{"compound": "Zn3Mn2Ta4O16", "space_group": "P1", "method": "r2SCAN+U", "hole effective mass at 7° from the b axis [mₑ]": 5.8, "hole eff. mass (6° from [10−1]) [mₑ]": 22}
{"compound": "RbK2AuO2", "space_group": "Pnnm", "method": "r2SCAN", "m*_h,a [mₑ]": 12, "hole effective mass along the c axis [mₑ]": 13, "m*_h,b [mₑ]": 16}
{"compound": "selenium monosulfide", "space_group": "C2", "method": "r2SCAN+rVV10", "hole effective mass m_h* at 8° from the (100) normal [mₑ]": 0.50, "effective mass of holes at 8° to the c-axis [mₑ]": 2.2, "m*_h,b [mₑ]": 2.3}
{"compound": "Zr2Ir2BiSb", "space_group": "Pm", "method": "r2SCAN", "m*_h,b [mₑ]": 0.52, "hole effective mass m_h* at 10° from the (100) normal [mₑ]": 0.58, "effective mass of holes at 10° to the c-axis [mₑ]": 0.70}
{"compound": "Cs3Hg2CdCl9", "space_group": "P-3m1", "method": "r2SCAN+rVV10", "ab-plane hole mass [mₑ]": 0.63, "hole effective mass along the c axis [mₑ]": 0.65}
{"compound": "CaAuO2", "space_group": "C2/m", "method": "r2SCAN", "m*_h,b [mₑ]": 0.34, "hole effective mass at 30° from the normal to the ab plane [mₑ]": 0.91, "hole eff. mass (3° from [101]) [mₑ]": 2.7}
{"compound": "YIn3S6", "space_group": "P2_1/m", "method": "r2SCAN", "m*_h,b [mₑ]": 0.98, "effective mass of holes at 9° to the c-axis [mₑ]": 1.1, "hole effective mass m_h* at 9° from the (100) normal [mₑ]": 6.8}
{"compound": "SmZrF7", "space_group": "P2_1", "method": "r2SCAN", "m*_h,b [mₑ]": 7.9}
{"compound": "Rb3Ge2Br5Cl2", "space_group": "I4/mmm", "method": "r2SCAN+rVV10", "ab-plane hole mass [mₑ]": 0.086}
{"compound": "Tl2GaPaCl8", "space_group": "P2/m", "method": "r2SCAN+rVV10", "m*_h,b [mₑ]": 1.6, "hole eff. mass (9° from [101]) [mₑ]": 2.2, "hole eff. mass (21° from [10−1]) [mₑ]": 17}
{"compound": "AcCoF6", "space_group": "C2/m", "method": "r2SCAN+U", "m*_h,b [mₑ]": 14, "hole eff. mass (12° from [10−1]) [mₑ]": 17, "[101] hole mass [mₑ]": 32}
{"compound": "Cu2(AsO4)Cl", "space_group": "P2_1/m", "method": "r2SCAN", "m*_h,a [mₑ]": 0.83, "m*_h,b [mₑ]": 2.3}